DFT results

We ran PBEsol on Sr4IrPt3Si4 (I-42m) (remark: doubtful) and found that its mixing energy relative to SrIrSi and SrPtSi in the P4/nmm structure is -5.149 meV per atom.